DFT results

Formula  Space group  System  Functional  Result
orthorhombic Au$_5$Ag  Amm2, orthorhombic  neutral vacancy on the silver sublattice, supercell size: 36 atoms  DFT-PBEsol  density of states within about 0.4 eV of the Fermi energy 0.315 states/eV per atom
rhombohedral InCr$_3$VTe$_8$  R3m, rhombohedral  -  DFT-PBEsol  density of states within about 0.4 eV of the Fermi energy 0.372 states/eV per atom; DOS spin polarization near E$_F$ 58.59 %; maximum site-projected spin moment 2.922 μB
In3S4  I41/amd  Na substituting for In (6-fold site), 1 in 12  DFT-r2SCAN  density of states within about 0.4 eV of the Fermi energy 0.199 states/eV per atom
tetragonal SrNbIr$_2$Al  I$\bar{4}$m2, tetragonal  neutral iridium interstitial, supercell size: 25 atoms  BLYP  density of states within about 0.4 eV of the Fermi energy 0.667 states/eV per atom
rhombohedral Y$_8$As$_3$Te$_4$Se  R$\bar{3}$m, rhombohedral  neutral tellurium interstitial, supercell size: 32 atoms  DFT-HSE06  density of states within about 0.4 eV of the Fermi energy 0.274 states/eV per atom
monoclinic Sn$_5$Te$_6$  C2/m, monoclinic  antimony incorporated on the tin sublattice (site 1 of 3), 1 out of 15  HSEsol  density of states within about 0.4 eV of the Fermi energy 0.428 states/eV per atom
LaNiO3  R-3c  -  r2SCAN+rVV10  density of states within about 0.4 eV of the Fermi energy 0.115 states/eV per atom; DOS spin polarization near E$_F$ 92.02 %; maximum site-projected spin moment 1.000 μB
Ba2CaPd3Bi4  P-4m2  neutral Bi vacancy (site 3 of 3), 30-atom cell  DFT-HSE06  density of states within about 0.4 eV of the Fermi energy 0.401 states/eV per atom
Sr2In2Bi2As  C2/m  -  vdW-DF-cx  density of states within about 0.4 eV of the Fermi energy 0.332 states/eV per atom
La8AsP3Se4  C2  -  DFT-PBEsol  density of states within about 0.4 eV of the Fermi energy 0.405 states/eV per atom; formation energy referenced to the C2/c phases of La$_2$AsSe and La$_2$PSe 0.693 meV per atom
cubic Hf$_4$Ta$_4$MnRu$_7$  P$\bar{4}$3m, cubic  -  DFT-HSE06  density of states within about 0.4 eV of the Fermi energy 0.516 states/eV per atom
monoclinic CaAg$_6$Al$_6$  C2/m, monoclinic  -  DFT-PBEsol  density of states within about 0.4 eV of the Fermi energy 0.293 states/eV per atom
orthorhombic TiCo$_3$Al$_2$  Cmmm, orthorhombic  neutral vacancy on the aluminum sublattice (site 2 of 3), supercell size: 36 atoms  DFT-PBEsol  density of states within about 0.4 eV of the Fermi energy 0.608 states/eV per atom; maximum site-projected spin moment 0.000 μB; DOS spin polarization near E$_F$ 1.89 %
Ti5In11  P4mm  Ge substituting for In (site 6 of 7), 1 in 22  DFT (LDA)  density of states within about 0.4 eV of the Fermi energy 0.607 states/eV per atom
tetragonal Y$_8$CuSe$_7$  I4/mmm, tetragonal  phosphorus incorporated on the selenium sublattice (site 2 of 2), 1 out of 14  DFT-PBEsol  density of states within about 0.4 eV of the Fermi energy 0.465 states/eV per atom
monoclinic Na$_3$NiF$_6$ (sodium hexafluoronickelate(III))  P2$_1$/c, monoclinic  -  DFT-PBEsol  density of states within about 0.4 eV of the Fermi energy 0.216 states/eV per atom; DOS spin polarization near E$_F$ 90.79 %; maximum site-projected spin moment 0.764 μB
cubic Rh$_6$Al$_2$B  Fm$\bar{3}$m, cubic  -  HISS  density of states within about 0.4 eV of the Fermi energy 0.389 states/eV per atom
hexagonal CaMg$_6$Y  P$\bar{6}$m2, hexagonal  neutral vacancy on the magnesium sublattice (site 2 of 2), supercell size: 48 atoms  DFT-r2SCAN  density of states within about 0.4 eV of the Fermi energy 0.650 states/eV per atom
trigonal Ti$_6$Al$_2$N  P$\bar{3}$m1, trigonal  germanium incorporated on the aluminum sublattice, 1 out of 6  DFT (LDA)  density of states within about 0.4 eV of the Fermi energy 1.018 states/eV per atom
orthorhombic Zr$_6$MnCu  Cmmm, orthorhombic  -  DFT-r2SCAN  density of states within about 0.4 eV of the Fermi energy 0.995 states/eV per atom
orthorhombic Au$_2$Ag$_4$In$_3$Sn  Amm2, orthorhombic  -  DFT-r2SCAN  density of states within about 0.4 eV of the Fermi energy 0.285 states/eV per atom
tetragonal Ti$_2$Fe$_2$RhPtAl$_2$  P$\bar{4}$m2, tetragonal  silicon incorporated on the aluminum sublattice, 1 out of 8  DFT-r2SCAN  density of states within about 0.4 eV of the Fermi energy 0.378 states/eV per atom; DOS spin polarization near E$_F$ 61.56 %; net spin magnetisation per cell 5.003 μB; maximum site-projected spin moment 1.365 μB
Zr2PtGa2  P4/mbm  neutral H interstitial, 30-atom cell  DFT-HSE06  density of states within about 0.4 eV of the Fermi energy 0.240 states/eV per atom
MnFe9Co2  P4/mmm  neutral Mn-on-Fe antisite (site 4 of 4), 24-atom cell  BEEF-vdW  density of states within about 0.4 eV of the Fermi energy 1.002 states/eV per atom; DOS spin polarization near E$_F$ 9.17 %; net spin magnetisation per cell 56.18 μB; maximum site-projected spin moment 2.777 μB